| Formula | Symmetry | Case | Theory | Mean distance to the nearest neighbour [Å] | Shortest distance from Cd to its first shell of neighbours [Å] | Longest distance from Cd to its first shell of neighbours [Å] |
|---|---|---|---|---|---|---|
| CdHgSTe | P3m1 | +1.6% biaxial strain in the (0001) plane, other dimensions held | GGA-PBEsol | 2.629 | 2.533 | 2.787 |